Simulation summary

RPBE ΔSCF on r2SCAN+rVV10 geometries gives a surface Ru atom (bonded to H, 6 Al and 4 Ru, and to C of the adsorbate; 0.1 Å above the adsorbate-free surface's top heavy atom) beside reacted ZnEt2 (split into C2H5Zn (on Ru) and C2H5 (on Ru)) on bare RuAl(110) (coverage 1.00 per nm²) (remark: its lab check passed, but had no case like this; other products may be lower) a ΔE_B(Ru 3d5/2) relative to the substrate line of 0.08 eV.